Simulation summary

formula; space group; theory; result; measured
SrPdF4; I4/mcm; r²SCAN+rVV10; "theoretical density 5.03 g cm⁻³; decomposition energy ΔEd (compound minus competing phases) -3 meV per atom; crystal binding energy relative to isolated atoms 4.51 eV atom⁻¹"; density = 4.97 g/cm³ (KBrF4 type, pycnometry)
LaRh2In; #225; DFT (PBE); "theoretical density 9.53 g cm⁻³; decomposition energy ΔEd (compound minus competing phases) 60 meV per atom; crystal binding energy relative to isolated atoms 5.06 eV atom⁻¹; N(EF) 0.52 per eV per atom"; -